{"formula": "Ta4NiAl", "sg": "P4/mcc", "case": "(110) surface, no spin", "xc": "r²SCAN", "E_surf [J/m2]": 2.98}
{"formula": "(311) eta-Zr4Pd2O surface", "xc": "r2SCAN+rVV10", "E_surf [J/m2]": 2.08}